Computed values

| compound | case | functional | remark | outward E_kin of SiF after escape (estimate for 7.459 eV recoil) [eV] | outward E_kin of SiF after escape (estimate for 7.869 eV recoil) [eV] | outward E_kin of SiF after escape (estimate for 8.944 eV recoil) [eV] |
|---|---|---|---|---|---|---|
| Si(111), with one H on each top Si atom, then modified (H replaced by F: 5.2 per nm²) | recoil ejection of SiF from the surface, kick along the outward normal to the group SiF as a whole, which has 3 Si-Si bonds to the surface and whose Si lies 1.62 Å below the highest atom, 1.15 nm² cell at 0 K | r²SCAN molecular dynamics | not checked against measurements | 0.00 | 0.43 | 1.61 |